First-principles data

Compound; Space group; Method; Result
Sr₃TeSe₂; P3̄m1, trigonal; r2SCAN+rVV10; "average Bader charge of Sr 1.50 e; average Bader charge of Te -1.46 e; average Bader charge of Se -1.51 e"
Cs2Ge3Br8; C2/m; r2SCAN+rVV10; "average Bader charge of Cs 0.85 e; average Bader charge of Ge 1.02 e; average Bader charge of Br -0.60 e"
ZrCuAs₂; I4/mmm, tetragonal; r²SCAN; "average Bader charge of Zr 1.65 e; average Bader charge of Cu 0.10 e; average Bader charge of As -0.88 e"
Cs₃KPo₂O₆; P3̄m1, trigonal; r2SCAN+rVV10; "average Bader charge of Cs 0.84 e; average Bader charge of K 0.87 e; average Bader charge of Po 1.93 e; average Bader charge of O -1.21 e"
Ba2Pt6GaAs; R-3m; r²SCAN; "average Bader charge of Ba 1.39 e; average Bader charge of Pt -0.60 e; average Bader charge of Ga 0.73 e; average Bader charge of As 0.11 e"
Mg(NH3)2Cl2; Imma; r2SCAN+rVV10; "average Bader charge of Mg 1.74 e; average Bader charge of N -1.26 e; average Bader charge of H 0.41 e; average Bader charge of Cl -0.85 e"
Ti₃ON₃; I4̄3m, cubic; r²SCAN; "average Bader charge of Ti 2.04 e; average Bader charge of O -1.19 e; average Bader charge of N -1.64 e"
RbBa2(N3)5; P2/c; r²SCAN; "average Bader charge of Rb 0.89 e; average Bader charge of Ba 1.66 e; average Bader charge of N -0.28 e"